First-principles data

Crystal; Space group; Method; Result
InZn₇Y₂; No. 115; r2SCAN; ρλ along the worst axis 13.7 ×10⁻¹⁶ Ω m²
In₃MnMg₂S₈; No. 12; r2SCAN; "volume dependence of the magnetic moment, ∂ln m/∂ln V 0.34; bulk modulus 70.9 GPa"
Mn2WSi; Fm-3m; r2SCAN; "Drude plasma energy ħΩ_p 2.44 eV; root-mean-square Fermi velocity 3.28 ×10⁵ m/s; product of resistivity and mean free path 35.2 ×10⁻¹⁶ Ω m²"
C₈H₁₀ClN₃O₂; No. 2; r2SCAN+rVV10; "⟨q_Bader⟩(C) 0.56 e; ⟨q_Bader⟩(H) 0.29 e; ⟨q_Bader⟩(O) -1.25 e; ⟨q_Bader⟩(N) -1.34 e; ⟨q_Bader⟩(Cl) -0.78 e"
VSn2; P6222; r2SCAN; density of states at the Fermi energy including spin-orbit interaction 0.72 per eV per atom
C₈H₈Br₄; No. 14; r2SCAN+rVV10; B_0 13 GPa
Ag₄La₃Si₂; No. 12; r2SCAN; B_0 73 GPa
TiRhPt; P63/mmc; r2SCAN; "shear elastic modulus 59.9 GPa; Young modulus 166 GPa; Poisson coefficient 0.38; density 13 g/cm³; bulk modulus 234 GPa; universal elastic anisotropy index 1.4"